Calculated properties

hydroxylated (101) face of α-cristobalite SiO2 with 4.9 OH nm⁻² present as single silanols, band of the bend of OH bonded to Hf and Si (one mode per cell) at the reacting site before the step O-HfCl3* + H → O-HfCl2* + HCl (earlier: HfCl4 binds at O-H and loses Cl as HCl), A_cell = 1.6 nm²; PBEsol (remark: not checked against measurements; rough, from few k-points); absolute IR intensity A per cell (E ∥ surface, both directions summed): 120 km/mol